Crystal  Symmetry  Functional  E_f [eV per atom]
tetragonal BaIn₂O₄  I4/mmm  MACE-MPA-0+D3(BJ) (machine-learned potential)  -1.9